Computed values

* F_O defect in a-In-Zn-O (In/Zn = 1/5), charge -1, as a fluoride ion, with two electrons trapped near it, with F bonded to Zn at 2.00 Å, Zn at 2.07 Å, Zn at 2.10 Å: r2SCAN (remark: a learned potential made the glass; the ion has left its site, so it's more like an interstitial near a neutral vacancy; in a larger cell the conduction band may take its electrons) highest harmonic vibrational frequency of the defect atoms (host fixed) 369 cm^-1, QTAIM charge of that F atom -0.80 e